First-principles data

[MGGAC] ZnLi2SiS4 in Pmn21: calculated band gap E_g = 4.10 eV [experiment: ZnLi2SiS4 (orthorhombic): band gap 3.9 eV]
[HSE12] ScNbV4 in F-43m: calculated band gap E_g = 0.00 eV
[DFT (LDA)] Hf3PtS7Te in R3m (remark: doubtful: it includes the strain energy of another functional's geometry): formation energy per atom = -1.20 eV per atom
[DD-r²SCANH] Cs3KAu2AsP in Pm, +1% biaxial strain in the (001) plane: calculated direct band gap = 1.892 eV
[DFT (PBEsol)] TaTiSi2P2 in P4mm: average DOS within approximately ±0.2 eV of the Fermi level = 0.243 states/eV per atom, G_VRH = 88.62 GPa, Hill-averaged Young's modulus = 226.2 GPa, C11 = 312.1 GPa, C12 = 99.46 GPa, C13 = 78.58 GPa
[DFT (PBEsol)] Rb2K2Au4Se3S in Imm2: volume = 30.1 Å³/atom
[DFT (r2SCAN)] CrRh2Sn in I4/mmm, uniaxially strained by +2% along [110]: average DOS within approximately ±0.4 eV of the Fermi level = 0.551 states/eV per atom, maximum phonon frequency at Γ (simulation cell) = 241.7 cm^-1, maximum spin magnetic moment on a single atom = 3.269 μB, E_strained − E_unstrained = 4.142 meV atom⁻¹, uniaxial tensile stress (negative in compression) = 3.968 GPa
[DFT (PBEsol)] SnSTe in I212121, uniaxially strained by -2% along [100]: E_strained − E_unstrained = 0.762 meV atom⁻¹, uniaxial tensile stress (negative in compression) = -0.372 GPa
[PET-MAD-S 1.6 (machine-learned potential)] KGeH3 (potassium germyl) in P21/m: compression modulus = 11 GPa
[DFT (PBEsol)] RbZn4P2As in P4/mmm (remark: without LO-TO splitting): ω_max(Γ) = 309 cm^-1
[hybrid DFT (HSE06)] In5SnSb3Te in P1: calculated direct band gap = 0.227 eV
[MACE-MPA-0 (machine-learned potential)] LaC8 in P6/mmm: C44 = 15.48 GPa, Poisson's ratio (Voigt–Reuss–Hill average) = 0.312
[DFT (PBEsol)] Mg5HgS2Se2Te2 in P1: lowest Γ-point phonon frequency excluding acoustic modes (imaginary reported as negative) = 36.26 cm^-1, average ε_∞ = 5.711, isotropically averaged refractive index n(λ → ∞) = 2.390
[HSEsol] LiCuO in I4/mmm: calculated band gap E_g = 2.26 eV
[HISS+SOC] MgY3C in Pm-3m, uniaxially strained by +3% along [110] (remark: without LO-TO splitting): ω_max(Γ) = 336 cm^-1
[PET-OMAD-S (machine-learned potential)] orthorhombic lanthanum yttrium oxide, (001) in-plane biaxial strain of +2.4%: E_strained − E_unstrained = 10.59 meV atom⁻¹, mean in-plane stress σ_∥ (positive = tensile) = 4.580 GPa
[optB88-vdW] Ti4N3 in Cmmm: calculated band gap E_g = 0.00 eV
[HSE03] Y3Au2Ga in P4/mmm: calculated band gap E_g = 0.00 eV
[DFT (r2SCAN)] FeSi2 (iron disilicide) in Fm-3m, (001) in-plane biaxial strain of +1.2%: calculated density = 4.850 g cm⁻³, avg. NN distance r_NN = 2.319 Å, shortest Si–X distance (X in the first shell) = 2.319 Å, maximum first-shell Si–neighbour separation r_max = 2.319 Å, relative change in the (001) interplanar spacing = -1.812 % [experiment: unstrained FeSi2 (Cmce): density 4.94 g/cm³ (298 K, X-ray density)]
[hybrid DFT (HSE06)] Ti2InP in P63/mmc (remark: without LO-TO splitting): ω_max(Γ) = 442 cm^-1
[r²SCAN+D3(BJ)] NbTe2Cl2 in C2/m: mean radius of the first coordination shell around the tellurium site = 2.644 Å
[DFT (r2SCAN)] Ti4Te3Se in C2 (remark: without LO-TO splitting): ω_max(Γ) = 271 cm^-1
[WC] BaMgAsH in P3m1, same cell size and shape as BaMgSbH: calculated band gap E_g = 1.28 eV
[DFT (LDA)] SnSi4C5 in R3m: electron effective mass = 0.29 m_0